Formula & Case & Theory & Remark & Result \\
\hline
vacancy-compensated Be-doped Pca2₁ ZrO2, Be on 3.12% of cation sites and vacancies on 1.56% of O sites & stress-free, one quasi-random Zr31BeO63 cell, single domain, axis 1 the long one and 3 along the polarization as counted from fluorite & DFT (PBEsol) & not checked against measurements; uncertain, as one strain is very soft & d33 -11.7 pm/V; d31 5.7 pm/V; d32 -9.6 pm/V; d15 8.8 pm/V; d24 16.3 pm/V \\
cyclo[C(CH3)CH2CH2CHCH] adsorbed on Si-terminated PtSi(011) (axes b < a < c) & - & RPBE//rev-vdW-DF2 & the same calculation in rev-vdW-DF2 missed its lab check & reaction energy of formation from gaseous CH4 and gaseous H2 5.89 eV \\